Computed values

(001)-oriented Y3Te2S2 surface (C2/m), 21.5 Å film by DFT-PBEsol → work function 4.31 eV